Calculated properties

Cs2PdI2F4 [C2/m, No. 12] by PBE -> formation energy -1.71 eV/atom